- the gas-phase reaction SnMe3(vinyl) → SnHMe3 + C2H2: ωB97M(2)//PBE0-D3(BJ) (remark: not checked against measurements) reaction enthalpy change, ΔH_rxn (298 K) 155.4 kJ mol⁻¹
- Si–Cl bond-breaking reaction of SiCl(OH)₂-Cl with HF in water, 1 M etchant, 3 more waters treated explicitly, direct channel with no intermediate adduct, distinct from the lowest-lying path found: LC-ωPBE-D3(BJ)/SMD//B3LYP-D4 (remark: this method missed its lab check) Gibbs free energy of activation ΔG‡ at 25 °C for the greatest climb from the reactants or any previously reached minimum 54.7 kJ mol⁻¹
- gas-phase dissociative electron attachment e⁻ + HfCp2Cl2 → HfCpCl2⁻ + Cp: r2SCAN-D4//ωB97X-D3(BJ) (remark: not checked against measurements; a ground state's spin is unsure) thermochemical threshold at 0 K 3.05 eV
- wurtzite ZnO with Be on 41.7% of the cation sites, stress-free, one quasi-random Zn28Be20O48 cell, lowest unconstrained path found for polarization reversal in 48 formula units: r2SCAN+rVV10 volume per cation site (TS) 19.60 Å³, lattice parameter ratio c/a of the transition-state structure 1.684, computed E_gap (at the transition state) 2.5 eV